| compound | symmetry | system | method | remark | result |
|---|---|---|---|---|---|
| Ge18S18AsSe17 | - | nanosheet | SCAN+rVV10 | - | density of states within about 0.4 eV of the Fermi level 0.202 states/eV per atom |
| In2PbF4 (indium lead fluoride) | - | V_Pb^{×} center in a sheet, 28-atom cell | vdW-DF2 | doubtful | net spin moment of the cell 0.349 μB; largest spin moment on one atom 0.088 μB |
| WMo2C3 (tungsten molybdenum carbide) | P-62m, No. 189 | N_C center, 1 in 18 | HSE06 | - | density of states within about 0.4 eV of the Fermi level 0.118 states/eV per atom |
| TiNb4TaC6 (titanium niobium tantalum carbide) | P1, No. 1 | V_C^{×} center (next to 5 Nb and 1 Ta), 36-atom cell | r2SCAN | - | mean outward shift of the defect site's first shell of neighbours 0.102 Å; largest shift of a host atom 0.115 Å |
| SnAg2BaTe2SSe | P1, No. 1 | - | PBEsol | doubtful: the cell and its end members may not have kept one structure | energy of mixing from BaAg2SnS3Se and BaAg2SnTe3Se in the P1 structure 14.21 meV/atom |
| Ta5WTiC7 (tantalum tungsten titanium carbide) | R3m, No. 160 | - | SCAN+rVV10 | doubtful: it includes the strain energy of another functional's geometry | energy of formation -0.56 eV per atom |
| TiV3C2P2 | P3m1 | (11-20) surface, 7.6 Å film | HSE06 | - | density of states within about 0.2 eV of the Fermi level 0.366 states/eV per atom |
| magnesium heptaboride | Imma, No. 74 | Ga_B center (site 5 of 5), 1 in 56 | HSE06 | - | substitution energy 3.13 eV |
| tantalum digermanide | P6222, No. 180 | (11-20) surface plane, 9.1 Å film | LDA | - | work function 4.41 eV |
| CaHfIr | P4/nmm | (100) surface, 9.0 Å film | r²SCAN+SOC | - | density of states within about 0.2 eV of the Fermi level 0.855 states/eV per atom |
| Sm2BiO2 (samarium bismuth oxide) | I4/mmm, No. 139 | - | HSEsol | - | net moment 2.02 μB per atom |
| rock-salt NaCl | Fm-3m | (001) surface, 14.0 Å film | r2SCAN | - | mean distance to the nearest neighbour 2.773 Å |
| Ta3NbV2N3 | P1 | - | PBEsol | - | volume 12.2 Å³ per atom |
| HfWSi (hafnium tungsten silicide) | Pnma, No. 62 | - | SCAN+rVV10 | - | density of states within about 0.4 eV of the Fermi level 0.366 states/eV per atom |
| Lu2Ni2In | P4/mbm | (100) surface, 10.8 Å film | HISS+SOC | - | work function 3.12 eV |
| La2CoPtGe4 (lanthanum cobalt platinum germanide) | Amm2, No. 38 | - | PET-OMat-S (machine-learned potential) | - | volume 20.5 Å³ per atom |
| Mn3P (manganese phosphide) | Cmcm, No. 63 | (001) surface plane, 8.6 Å film | r2SCAN | not the ground state | net moment 2.65 μB per atom |
| CoFe2Se4 (cobalt iron selenide) | C2/m, No. 12 | (010) surface plane, 8.7 Å film | BEEF-vdW | - | work function 5.12 eV |
| C38-type manganese aluminum germanide | - | In_Ge center, 1 in 8 | AM05 | - | density of states within about 0.4 eV of the Fermi level 0.480 states/eV per atom; spin polarisation near the Fermi level -9.54 %; net spin moment of the cell 16.6 μB; largest spin moment on one atom 2.130 μB |
| CaTi4O8 | R-3m | N substituting for O (site 2 of 2), 3.12% N | MS-B86bl | - | density of states within about 0.4 eV of the Fermi level 0.445 states/eV per atom |
| Pd3AuBi2Sb6 (palladium gold bismuth antimonide) | R-3, No. 148 | P_Bi center, 1 in 8 | r2SCAN | - | lattice constant a 9.402 Å; lattice constant c 11.29 Å; mean distance from the doped site to its 4 nearest neighbours 2.548 Å; change in volume per atom -1.398 % |
| Ti3W | Cmcm | neutral W vacancy, 32-atom cell | PBEsol | - | density of states within about 0.4 eV of the Fermi level 1.412 states/eV per atom |
| Ba2Sr7 | - | (10-11) film, about 10 Å thick ({811} on the underlying cubic axes), with Y for the outermost Sr | HSE06 | - | theoretical band gap 0.00 eV |
| InGa3P2As2 | P3m1 | neutral P-on-As antisite (next to 4 Ga), 32-atom cell, from the pure elements | HSE06 | doubtful: it includes the strain energy of another functional's geometry | defect formation energy -0.02 eV |